First-principles data

crystal, space group, method, "highest vibration at Γ, without the longitudinal shift [cm⁻¹]", share of the strongest infrared line in the strength of all [%], strength of the strongest infrared line [km/mol per formula unit], strength per volume of all the infrared lines [km/mol per Å³], frequency of the strongest infrared line [cm⁻¹]
Rb4CuSi2O7, "P-1, #2", r²SCAN+U, 1013, 23, 1420, 24.13, 995